formula  space group  case  method  remark  result
TiSn3S4Te4  C2  -  r²SCAN  -  mean atomic volume 28.0 Å^3/atom
Ti3NbC2N2  R3m  -3% uniaxial strain along [11-20]  vdW-DF-cx  -  density of states within about 0.2 eV of the Fermi energy 0.367 states/eV per atom
NaSrRhF6  P312  +0.8% biaxial strain in the (0001) plane  PET-MAD-S 1.6 (machine-learned potential)  -  strain energy Es 0.329 meV/atom; mean in-plane stress σ∥ (positive = tensile) 0.435 GPa
MgTaPtAu  I-4m2  -  r²SCAN  doubtful  energy relative to the P4mm ordering 10.20 meV/atom
La2NSeF  C2/m  -  r²SCAN  -  mean atomic volume 22.0 Å^3/atom
H4GeNI3  R3  -  HSE06+D3  doubtful: two programs disagree under rev-vdW-DF2  calculated Eg (direct) 2.241 eV
FeCoIn  I4mm  -  RPA@PBEsol  doubtful: it includes the strain energy of another functional's geometry  enthalpy of formation 0.07 eV per atom
Nb4P5  I4/m  -  r²SCAN  -  theoretical density 5.666 g/cc; mean NN distance 2.494 Å; unit cell dimension a 7.870 Å; c 4.983 Å; first-shell ⟨d⟩ at the P site 2.527 Å
Hf2Nb3MoN6  Amm2  -1% biaxial strain in the (001) plane  r²SCAN  -  mean atomic volume 10.7 Å^3/atom
MnReIr8  P4/m  spins up-up-down  BLYP  -  total magnetic moment per atom 0.09 μB per atom
Rh2Ni3  I4/mmm  -  vdW-DF-cx  -  density of states within about 0.2 eV of the Fermi energy 1.933 states/eV per atom; electron spin polarization in an energy window around EF -12.58 %; maximum spin magnetic moment on a single atom 0.371 μB
PdAuP2  P-3m1  at 2 GPa  OFR2  -  mean atomic volume 16.6 Å^3/atom